{"formula": "GaAl₂PAs₂(112̄0) surface", "sg": "No. 156", "case": "7.9-Å-thick slab", "xc": "HSE06@PBE", "ionization potential (IP) [eV]": 5.77}
{"formula": "zinc silicon nitride", "sg": "No. 156", "case": "ε_biaxial = -0.75%, strain plane (0001) in the ordered-cell basis", "xc": "GGA-PBEsol", "lattice parameter a [angstrom]": 3.021, "unit-cell edge length c [angstrom]": 5.228}
{"formula": "zirconia(100) surface", "sg": "No. 137", "case": "9.1-Å-thick slab", "xc": "GGA-PBEsol", "electron affinity [eV]": 2.22, "lab value": "ZrO2 (phase not stated): electron affinity 2.5 eV"}
{"formula": "titanium orthosilicate", "sg": "No. 3", "xc": "MACE-MPA-0+D3(BJ) (machine-learned potential)", "volume [Å³ per atom]": 15.0}